[harmonic transition-state theory on optB88-vdW//rev-vdW-DF2] the reaction Mo(CO)(NO)* → Mo(NO)* + CO* on Mo(110) (remark: the same calculation in rev-vdW-DF2 missed its lab check on barriers; a ligand is bound by another atom than usual): log10 of the reverse rate coefficient in s⁻¹ per surface site at 300 °C, for unit coverages of the reacting species = 7.0
[harmonic transition-state theory on rev-vdW-DF2] *SiCl₂CH₂CHCH₂ → *SiClCH₂CHCH₂ + *Cl on the Ni/Si-terminated NiSi(111) facet (remark: this method missed its lab check on barriers; the surface itself rearranges): log10 of the reverse rate coefficient in s⁻¹ per surface site at 300 °C, for unit coverages of the reacting species = 6.9
[harmonic transition-state theory on r2SCAN+rVV10//rev-vdW-DF2] the reaction SiH3CH3* → CH3* + SiH3* on Ru(0001) (remark: the same calculation in rev-vdW-DF2 missed its lab check on barriers; it probably has a faster way to split; only an estimate, as no saddle converged; a reactant or product has no intact minimum): log10 of the reverse rate coefficient in s⁻¹ per surface site at 300 °C, for unit coverages of the reacting species = 4.9
[harmonic transition-state theory on rev-vdW-DF2] the reaction PH2* → PH* + H* on Si-terminated hexagonal MoSi2(10-11) (remark: this method missed its lab check on barriers; the saddle is mainly another motion than the bond's breaking): log10 of the reverse rate coefficient in s⁻¹ per surface site at 300 °C, for unit coverages of the reacting species = 6.4